{"formula": "Hg2Al3GaSe4", "sg": "Cm", "xc": "PBEsol", "highest zone-centre vibration of the computed cell [cm⁻¹]": 448.0, "energy of mixing from HgGa2Se2 and HgAl2Se2 in the C2/m structure [meV/atom]": -4.305}